Computed values

With r²SCAN+rVV10, we obtain for an isolated Ag adatom on Au(111) under 1.5% biaxial tensile strain a closest Au separation at the energetically most favourable adsorption site of 2.70 angstrom, a had at the global-minimum site (zero at the clean surface's outermost atom) of 2.00 angstrom, an atoms-in-molecules (AIM) charge at the lowest-energy site of 0.24 e, an abs(ms) of the adatom from Hirshfeld partitioning, lowest-energy adsorption site of 0.00 Bohr magnetons and a relative energy of the hcp site with respect to the fcc site of 0.024 eV.